Computed values

When BaRhCd (Pnma) is calculated with r2SCAN meta-GGA, the formation enthalpy is -0.28 eV per atom.